Computed values

1. water-solvated [Cd(CH2N5)2(H2O)4] complex, distorted octahedral, singlet, ligand bound by 2 ring N; ligand, in any protonation state: 5-aminotetrazolate: B3LYP-D4/C-PCM with no outer waters bond length from Cd to the ligand's ring N 2.239 Å, bond length from Cd to water 2.444 Å